When KLaTaMoO₆ (space group F-43m, #216) is calculated with r2SCAN, the stabilisation energy of non-collinear magnetic order at fixed crystal structure is 0.0 meV per magnetic atom and the noncoplanar energy gain ΔE vs. the lowest collinear or coplanar spin arrangement is 0.0 meV per magnetic atom.